RPBE on r2SCAN geometries predicts that Pt impurity in iridium monosilicide (IrSi) (Pnma) (rich limits from the elemental reference phases or the onset of spontaneous vacancy formation, neglecting secondary compound phases) (remark: not checked against measurements) has an activation energy for interstitial diffusion at equilibrium under Ir-rich conditions, referenced to the most stable site of 3.50 eV and an activation energy for interstitial diffusion at equilibrium under Si-rich conditions, referenced to the most stable site of 4.83 eV.
RPBE on r2SCAN geometries gives Ga impurity in divanadium nitride (V2N) (P-31m) (rich limits from the elemental reference phases or the onset of spontaneous vacancy formation, neglecting secondary compound phases) (remark: not checked against measurements) an activation energy for interstitial diffusion at equilibrium under V-rich conditions, referenced to the most stable site of 4.04 eV and an activation energy for interstitial diffusion at equilibrium under N-rich conditions, referenced to the most stable site of 5.31 eV.
r2SCAN gives dissolved Ta in Pd2Si (P-62m) (rich limits set by the pure elements or spontaneous vacancies, ignoring other compounds) (remark: not checked against measurements) an activation energy for interstitial diffusion at equilibrium under Pd-rich conditions, referenced to the most stable site of 4.07 eV and an activation energy for interstitial diffusion at equilibrium under Si-rich conditions, referenced to the most stable site of 3.68 eV.
PBEsol on r2SCAN geometries gives Mg impurity in hafnium mononitride (HfN) (Fm-3m) (rich limits from the elemental reference phases or the onset of spontaneous vacancy formation, neglecting secondary compound phases) (remark: not checked against measurements) an activation energy for interstitial diffusion at equilibrium under Hf-rich conditions, referenced to the most stable site of 10.88 eV and an activation energy for interstitial diffusion at equilibrium under N-rich conditions, referenced to the most stable site of 12.78 eV.
PBEsol on r2SCAN geometries gives dissolved Os in WSi2 (I4/mmm) (rich limits set by the pure elements or spontaneous vacancies, ignoring other compounds) (remark: not checked against measurements; may not be converged with the cell's size; this route is in doubt) an activation energy for interstitial diffusion at equilibrium under W-rich conditions, referenced to the most stable site of 8.27 eV and an activation energy for interstitial diffusion at equilibrium under Si-rich conditions, referenced to the most stable site of 9.61 eV.
PBEsol on r2SCAN geometries predicts that Ta impurity in titanium monocarbide (TiC) (Fm-3m) (rich limits from the elemental reference phases or the onset of spontaneous vacancy formation, neglecting secondary compound phases) (remark: not checked against measurements; this route is in doubt) has an activation energy for interstitial diffusion at equilibrium under Ti-rich conditions, referenced to the most stable site of 12.45 eV and an activation energy for interstitial diffusion at equilibrium under C-rich conditions, referenced to the most stable site of 13.11 eV.
r2SCAN predicts that V impurity in zirconium disilicide (ZrSi2) (Cmcm) (rich limits from the elemental reference phases or the onset of spontaneous vacancy formation, neglecting secondary compound phases) (remark: not checked against measurements) has an activation energy for interstitial diffusion at equilibrium under Zr-rich conditions, referenced to the most stable site of 3.57 eV and an activation energy for interstitial diffusion at equilibrium under Si-rich conditions, referenced to the most stable site of 3.80 eV.
r2SCAN gives Cd impurity in molybdenum mononitride (MoN) (Pnma) (rich limits from the elemental reference phases or the onset of spontaneous vacancy formation, neglecting secondary compound phases) (remark: not checked against measurements; the perfect host can distort, which makes this less sure; this route is in doubt) an activation energy for interstitial diffusion at equilibrium under Mo-rich conditions, referenced to the most stable site of 10.33 eV and an activation energy for interstitial diffusion at equilibrium under N-rich conditions, referenced to the most stable site of 11.36 eV.
r2SCAN predicts that Be impurity in titanium mononitride (TiN) (Fm-3m) (rich limits from the elemental reference phases or the onset of spontaneous vacancy formation, neglecting secondary compound phases) (remark: not checked against measurements) has an activation energy for interstitial diffusion at equilibrium under Ti-rich conditions, referenced to the most stable site of 4.23 eV and an activation energy for interstitial diffusion at equilibrium under N-rich conditions, referenced to the most stable site of 6.44 eV.
PBEsol on r2SCAN geometries gives V impurity in pentatitanium trisilicide (Ti5Si3) (P63/mcm) (rich limits from the elemental reference phases or the onset of spontaneous vacancy formation, neglecting secondary compound phases) (remark: not checked against measurements) an activation energy for interstitial diffusion at equilibrium under Ti-rich conditions, referenced to the most stable site of 2.69 eV and an activation energy for interstitial diffusion at equilibrium under Si-rich conditions, referenced to the most stable site of 4.03 eV.
RPBE on r2SCAN geometries gives Be impurity in wolfram (W) (Pm-3n) (remark: the same calculation in r2SCAN missed its lab check) an equilibrium E_a for interstitial diffusion, from the ground-state site of 2.79 eV.
RPBE on r2SCAN geometries predicts that dissolved V in Ta4N5 (I4/m) (rich limits set by the pure elements or spontaneous vacancies, ignoring other compounds) (remark: not checked against measurements) has an activation energy for interstitial diffusion at equilibrium under Ta-rich conditions, referenced to the most stable site of 5.03 eV and an activation energy for interstitial diffusion at equilibrium under N-rich conditions, referenced to the most stable site of 6.80 eV.
optB86b-vdW on r2SCAN geometries gives Sb impurity in ditantalum carbide (Ta2C) (P-3m1) (rich limits from the elemental reference phases or the onset of spontaneous vacancy formation, neglecting secondary compound phases) (remark: not checked against measurements) an activation energy for interstitial diffusion at equilibrium under Ta-rich conditions, referenced to the most stable site of 7.41 eV and an activation energy for interstitial diffusion at equilibrium under C-rich conditions, referenced to the most stable site of 8.41 eV.
RPBE on r2SCAN geometries predicts that Li impurity in rhodium monosilicide (RhSi) (Pnma) (rich limits from the elemental reference phases or the onset of spontaneous vacancy formation, neglecting secondary compound phases) (remark: not checked against measurements) has an activation energy for interstitial diffusion at equilibrium under Rh-rich conditions, referenced to the most stable site of 2.18 eV and an activation energy for interstitial diffusion at equilibrium under Si-rich conditions, referenced to the most stable site of 2.14 eV.
optB86b-vdW on r2SCAN geometries predicts that Be impurity in tungsten monocarbide (WC) (P-6m2) (rich limits from the elemental reference phases or the onset of spontaneous vacancy formation, neglecting secondary compound phases) (remark: not checked against measurements) has an activation energy for interstitial diffusion at equilibrium under W-rich conditions, referenced to the most stable site of 5.15 eV and an activation energy for interstitial diffusion at equilibrium under C-rich conditions, referenced to the most stable site of 5.15 eV.